Calculated properties

Within rev-vdW-DF2, N2H4(ad) → 2 NH2(ad) on Mo(110) (CH2CHCHCH2 precoverage: 1.8 nm⁻²) (supercell area of 1.12 nm²) (remark: the layer has a lower arrangement that the search missed) is found to have a dTS(N–N) of the breaking bond of 1.75 Å, a magnitude of the TS imaginary frequency with the slab atoms held fixed of 564 cm⁻¹, a net adsorbate charge at the transition state from Bader analysis of -0.19 e and a ZPVE correction to the forward barrier height of -0.08 eV.
Within rev-vdW-DF2, the reaction N2H4* → 2 NH2* on Ru(0001) precovered with 1.9 (MeCp) per nm² (supercell area of 1.59 nm²) is found to have a dTS(N–N) of the breaking bond of 1.80 Å, a magnitude of the TS imaginary frequency with the slab atoms held fixed of 459 cm⁻¹, a net adsorbate charge at the transition state from Bader analysis of -0.11 e and a ZPVE correction to the forward barrier height of -0.09 eV.
the surface reaction (CH3)2NNH2* → N(CH3)2* + NH2* on Ir(111) precovered with 1.9 (Cp)/nm² (supercell area of 1.61 nm²) was studied in rev-vdW-DF2 (remark: the layer has a lower arrangement that the search missed), where its dTS(N–N) of the breaking bond equals 1.81 Å, its magnitude of the TS imaginary frequency with the slab atoms held fixed equals 351 cm⁻¹, its net adsorbate charge at the transition state from Bader analysis equals 0.06 e and its ZPVE correction to the forward barrier height equals -0.06 eV.
Within rev-vdW-DF2, the dissociation step N2H4(ad) → 2 NH2(ad) on Rh(211) initially covered with 1.7 × 10¹⁴ acac per cm² (1.78 nm² cell, acac: acetylacetonate) is found to have a dTS(N–N) of the breaking bond of 1.92 Å, a magnitude of the TS imaginary frequency with the slab atoms held fixed of 321 cm⁻¹, a net adsorbate charge at the transition state from Bader analysis of -0.02 e and a ZPVE correction to the forward barrier height of -0.14 eV.
Within rev-vdW-DF2, the reaction CH3N(CH3)NH* → N(CH3)2* + NH* on Hf/N-terminated HfN(100) is found to have a dTS(N–N) of the breaking bond of 1.93 Å, a magnitude of the TS imaginary frequency with the slab atoms held fixed of 584 cm⁻¹, a net adsorbate charge at the transition state from Bader analysis of -0.96 e and a ZPVE correction to the forward barrier height of -0.11 eV.